- ZrSSe, Sb substituting for S in a sheet, 1 in 12: LDA (remark: doubtful: it includes the strain energy of another functional's geometry) substitution energy 3.10 eV
- ordered W₀.₅Mo₀.₅Te₂ (P3̄m1), As on the Te site (As_Te) (site 3 of 4), 1 in 24: PBE (remark: doubtful: it includes the strain energy of another functional's geometry) substitution energy 0.61 eV
- ordered Ga₀.₇₅Al₀.₂₅As₀.₅P₀.₅ (P1), Pb on the Ga site (Pb_Ga) (site 3 of 3), 1 in 12: r2SCAN substitution energy 2.24 eV
- ordered Sn₀.₂₅Ge₀.₇₅ (P3m1), P on the Ge site (P_Ge) (site 3 of 9), 1 in 27: PBE (remark: doubtful: it includes the strain energy of another functional's geometry) substitution energy 0.50 eV
- ordered Cd₀.₅Zn₀.₅S (R3m), Au on the Zn site (Au_Zn), 1 in 7: LDA (remark: doubtful: it includes the strain energy of another functional's geometry) substitution energy 2.55 eV
- NaSnN (P63mc), Sb substituting for Sn, 1 in 8: PET-OMat-S (machine-learned potential) substitution energy 0.64 eV
- ordered InP₀.₅As₀.₂₅Sb₀.₂₅ (P1), Te on the Sb site (Te_Sb), 1 in 4: RPBE (remark: doubtful: it includes the strain energy of another functional's geometry) substitution energy -0.17 eV
- Al₃NiPt (P3m1), Ga on the Ni site (Ga_Ni), 1 in 6: r2SCAN (remark: doubtful) substitution energy 1.65 eV
- beta-Ge₃N₄ (P6₃/m), C on the N site (C_N) (site 1 of 2), 1 in 16: PBE substitution energy 2.46 eV
- beta-N₄Si₃, Sb on the Si site (Sb_Si), 1 in 18: r2SCAN+D4 (remark: doubtful: it includes the strain energy of another functional's geometry) substitution energy 7.22 eV
- ordered CoSi₀.₂₅Ge₀.₇₅ (R3), Sb on the Si site (Sb_Si), 1 in 4: rev-vdW-DF2 substitution energy 2.17 eV
- MgCuSn (F-43m), Cd substituting for Mg, 1 in 8: LDA (remark: doubtful: it includes the strain energy of another functional's geometry) substitution energy 0.64 eV